Computed values

Within r2SCAN+U+rVV10 shifted to the HSE06 gap, KHgCrCl6 in P-31c is found to have a direct absorption onset at α = 1 μm⁻¹ of 3.98 eV, a calculated absorption onset relative to the band gap of 0.05 eV, a direct absorption onset at α = 10 μm⁻¹ of 4.60 eV, an absorption coefficient at 589 nm from direct transitions of 0.00 per μm and a theoretical maximum power conversion efficiency of a 0.5 μm thick solar cell from direct absorption of 0.0 %.
Within r2SCAN shifted to the HSE06 gap, CsClO3 in R3m is found to have a direct absorption onset at α = 1 μm⁻¹ of 6.99 eV, a calculated absorption onset relative to the band gap of 0.00 eV, a direct absorption onset at α = 10 μm⁻¹ of 7.24 eV, an absorption coefficient at 589 nm from direct transitions of 0.00 per μm and a theoretical maximum power conversion efficiency of a 0.5 μm thick solar cell from direct absorption of 0.0 %.
Within r2SCAN shifted to the HSE06 gap, MgMnS2 in R3m is found to have a direct absorption onset at α = 1 μm⁻¹ of 3.92 eV, a calculated absorption onset relative to the band gap of 0.30 eV, a direct absorption onset at α = 10 μm⁻¹ of 4.25 eV, an absorption coefficient at 589 nm from direct transitions of 0.00 per μm and a theoretical maximum power conversion efficiency of a 0.5 μm thick solar cell from direct absorption of 0.1 %.
Within r2SCAN shifted to the HSE06 gap, SrReO4F in C2/m is found to have a direct absorption onset at α = 1 μm⁻¹ of 5.59 eV, a calculated absorption onset relative to the band gap of 0.20 eV, a direct absorption onset at α = 10 μm⁻¹ of 5.94 eV, an absorption coefficient at 589 nm from direct transitions of 0.00 per μm and a theoretical maximum power conversion efficiency of a 0.5 μm thick solar cell from direct absorption of 0.0 %.
Zn2Ta2O7 in C2/m was studied in r2SCAN shifted to the HSE06 gap, where its direct absorption onset at α = 1 μm⁻¹ equals 5.48 eV, its calculated absorption onset relative to the band gap equals 0.34 eV, its direct absorption onset at α = 10 μm⁻¹ equals 5.63 eV, its absorption coefficient at 589 nm from direct transitions equals 0.00 per μm and its theoretical maximum power conversion efficiency of a 0.5 μm thick solar cell from direct absorption equals 0.0 %.
C10H10N4O3 in C2, No. 5 was studied in r2SCAN+rVV10 shifted to the HSE06 gap, where its direct absorption onset at α = 1 μm⁻¹ equals 3.55 eV, its calculated absorption onset relative to the band gap equals 0.12 eV, its direct absorption onset at α = 10 μm⁻¹ equals 3.63 eV, its absorption coefficient at 589 nm from direct transitions equals 0.00 per μm and its theoretical maximum power conversion efficiency of a 0.5 μm thick solar cell from direct absorption equals 1.0 %.
K4Nb8SiO34P4 in P-4m2, No. 115 was studied in r2SCAN shifted to the HSE06 gap, where its direct absorption onset at α = 1 μm⁻¹ equals 3.81 eV, its calculated absorption onset relative to the band gap equals 0.32 eV, its direct absorption onset at α = 10 μm⁻¹ equals 4.44 eV, its absorption coefficient at 589 nm from direct transitions equals 0.00 per μm and its theoretical maximum power conversion efficiency of a 0.5 μm thick solar cell from direct absorption equals 0.2 %.
Within r2SCAN+rVV10 shifted to the HSE06 gap, RbCl3 in Pnma, No. 62 is found to have a direct absorption onset at α = 1 μm⁻¹ of 4.04 eV, a calculated absorption onset relative to the band gap of 0.08 eV, a direct absorption onset at α = 10 μm⁻¹ of 4.37 eV, an absorption coefficient at 589 nm from direct transitions of 0.00 per μm and a theoretical maximum power conversion efficiency of a 0.5 μm thick solar cell from direct absorption of 0.0 %.
Within r2SCAN shifted to the HSE06 gap, CoRb2H5 in P4/mmm, No. 123 is found to have a direct absorption onset at α = 1 μm⁻¹ of 4.13 eV, a calculated absorption onset relative to the band gap of 1.00 eV, a direct absorption onset at α = 10 μm⁻¹ of 5.24 eV, an absorption coefficient at 589 nm from direct transitions of 0.00 per μm and a theoretical maximum power conversion efficiency of a 0.5 μm thick solar cell from direct absorption of 1.1 %.
C16H12F2N2O in P-1 was studied in r2SCAN+rVV10 shifted to the HSE06 gap, where its direct absorption onset at α = 1 μm⁻¹ equals 2.96 eV, its calculated absorption onset relative to the band gap equals 0.07 eV, its direct absorption onset at α = 10 μm⁻¹ equals 3.98 eV, its absorption coefficient at 589 nm from direct transitions equals 0.00 per μm and its theoretical maximum power conversion efficiency of a 0.5 μm thick solar cell from direct absorption equals 4.1 %.
Within r2SCAN shifted to the HSE06 gap, V2SnSrO8 in C2/c, No. 15 is found to have a direct absorption onset at α = 1 μm⁻¹ of 5.10 eV, a calculated absorption onset relative to the band gap of 0.25 eV, a direct absorption onset at α = 10 μm⁻¹ of 5.24 eV, an absorption coefficient at 589 nm from direct transitions of 0.00 per μm and a theoretical maximum power conversion efficiency of a 0.5 μm thick solar cell from direct absorption of 0.0 %.
MgS2O6F2 in P-3, No. 147 was studied in r2SCAN+rVV10 shifted to the HSE06 gap, where its direct absorption onset at α = 1 μm⁻¹ equals 9.15 eV, its calculated absorption onset relative to the band gap equals 0.79 eV, its direct absorption onset at α = 10 μm⁻¹ equals 10.25 eV, its absorption coefficient at 589 nm from direct transitions equals 0.00 per μm and its theoretical maximum power conversion efficiency of a 0.5 μm thick solar cell from direct absorption equals 0.0 %.
Within r2SCAN shifted to the HSE06 gap, Mo2ScCsO8 in P-3m1, No. 164 is found to have a direct absorption onset at α = 1 μm⁻¹ of 5.39 eV, a calculated absorption onset relative to the band gap of 0.18 eV, a direct absorption onset at α = 10 μm⁻¹ of 5.57 eV, an absorption coefficient at 589 nm from direct transitions of 0.00 per μm and a theoretical maximum power conversion efficiency of a 0.5 μm thick solar cell from direct absorption of 0.0 %.
Within r2SCAN+rVV10 shifted to the HSE06 gap, RaPbBr4 in P4/mmm is found to have a direct absorption onset at α = 1 μm⁻¹ of 3.70 eV, a calculated absorption onset relative to the band gap of 0.20 eV, a direct absorption onset at α = 10 μm⁻¹ of 4.82 eV, an absorption coefficient at 589 nm from direct transitions of 0.00 per μm and a theoretical maximum power conversion efficiency of a 0.5 μm thick solar cell from direct absorption of 0.5 %.
Cu2YErO4 in P-3m1, No. 164 was studied in r2SCAN shifted to the HSE06 gap (remark: 4f levels left out), where its direct absorption onset at α = 1 μm⁻¹ equals 4.07 eV, its calculated absorption onset relative to the band gap equals 0.11 eV, its direct absorption onset at α = 10 μm⁻¹ equals 4.12 eV, its absorption coefficient at 589 nm from direct transitions equals 0.00 per μm and its theoretical maximum power conversion efficiency of a 0.5 μm thick solar cell from direct absorption equals 0.0 %.
Within r2SCAN+rVV10 shifted to the HSE06 gap, C12H13NO8 in P-1 is found to have a direct absorption onset at α = 1 μm⁻¹ of 4.35 eV, a calculated absorption onset relative to the band gap of 0.03 eV, a direct absorption onset at α = 10 μm⁻¹ of 4.43 eV, an absorption coefficient at 589 nm from direct transitions of 0.00 per μm and a theoretical maximum power conversion efficiency of a 0.5 μm thick solar cell from direct absorption of 0.0 %.